First-principles data

KSrNbTcO6 (F-43m)
functional: HSE06 hybrid DFT
volume: 12.5 Å³ per atom